Calculated properties

Task: estimate the r2SCAN+U result for Cu3WO6 in R-3.
Answer: maximum local magnetic moment 0.64 μB, Js 0.00 T and energy of the lowest non-ferromagnetic order relative to the ferromagnetic state -9 meV per magnetic atom

Q: What does DFT (r2SCAN) give for CaIrO3F in Pca21?
A: The magnetic moment is 0.00 μB/atom.

Task: estimate the DFT (r2SCAN) result for Y3WN5 in P63mc (without spin polarization).
Answer: atomic volume 15.2 Å3/atom

Task: estimate the the RPA on the volume (on r2SCAN's orbitals) result for Li2MgCdHfO5 in Cm.
Answer: RPA atomic volume 10.36 Å3/atom